Calculated properties

2H-lanthanum(II) bromide by r2SCAN+rVV10 -> field gradient Vzz (La) -0.36 ×10²¹ V/m², field gradient's asymmetry (La) 0.00, quadrupole coupling size (La) 1.81 MHz, highest NQR line (La) 0.388 MHz, field gradient Vzz (Br) 0.54 ×10²¹ V/m², field gradient's asymmetry (Br) 0.00